r²SCAN predicts that CuIn2WO4 [P-1, triclinic] has a crystal density of 8.18 g cm⁻³, an E_compound − E_competing phases of 88 meV per atom, a cohesive energy E_c of 4.99 eV per atom and a density of states at the Fermi energy of 0.09 per eV per atom.
r²SCAN predicts that Cu2Zn3O4 [Pmc21, orthorhombic] has a crystal density of 5.96 g cm⁻³, an E_compound − E_competing phases of 106 meV per atom, a cohesive energy E_c of 3.78 eV per atom and a density of states at the Fermi energy of 0.01 per eV per atom.
r²SCAN predicts that titanium(IV) oxide-B (no spin) has a crystal density of 3.72 g cm⁻³ and a cohesive energy E_c of 6.78 eV per atom. Measurements on TiO2 (TiO2(B), monoclinic, C2/m) find a density of 3.73 g/cm³. Measurements on TiO2 (rutile, P42/mnm) find a cohesive energy of 6.63 eV per atom.
r²SCAN gives B [C2] (no spin) a crystal density of 2.40 g cm⁻³, a cohesive energy E_c of 6.12 eV per atom and a density of states at the Fermi energy of 0.196 per eV per atom. As measured, B (phase not stated) has a cohesive energy of 5.86 eV per atom (sublimation enthalpy). As measured, B (β-rhombohedral, R-3m) has a density of 2.34 g/cm³ (grown with N2, under 0.2 wt% N).